compound	system	functional	remark	equilibrium charge state for E_F = E_VBM of a-In₂O₃ [e]	defect charge state with the Fermi level at the conduction band edge of amorphous In₂O₃ [e]
V_In–H complex near the a-HfO₂/a-In₂O₃ interface	3.0 Å into the amorphous In2O3 from interface 1	HSE06	one site in one model; shallow levels aren't counted; includes a wider rearrangement of the stack	4	-2